DFT results

formula	space group	theory	calculated energy gap of a single layer in vacuum [eV]
IrSCl	Pmmn	r²SCAN+rVV10	0.51
La2GeI2	R-3m	vdW-DF3-opt2	0.37